Calculated properties

## grain boundary diffusion of Nb along the Σ5 (210)[001] symmetric tilt grain boundary in fcc Rh
GGA-PBEsol results
remark: the same calculation in r2SCAN missed its lab check
energy of substitutional Nb relative to the lowest-energy Nb configuration there: 0.00 eV
energy of the Nb–vacancy pair on the Rh lattice sites above the Nb ground-state configuration there: 0.90 eV
interstitial or interstitialcy Nb defect energy, with the most stable Nb state there as zero: 1.15 eV

## Nb transport along the (10-12)/[1-210] symmetric tilt grain boundary in hexagonal close-packed Ru
GGA-PBEsol results
remark: the same calculation in r2SCAN missed its lab check
energy of substitutional Nb relative to the lowest-energy Nb configuration there: 0.00 eV
energy of the Nb–vacancy pair on the Ru lattice sites above the Nb ground-state configuration there: 1.61 eV

## grain-boundary diffusion of Nb in the bcc Mo Σ13 (431)[-111] symmetric tilt boundary
GGA-PBEsol results
remark: the same calculation in r2SCAN missed its lab check
energy of substitutional Nb relative to the lowest-energy Nb configuration there: 0.00 eV
energy of the Nb–vacancy pair on the Mo lattice sites above the Nb ground-state configuration there: 1.63 eV
interstitial or interstitialcy Nb defect energy, with the most stable Nb state there as zero: 2.23 eV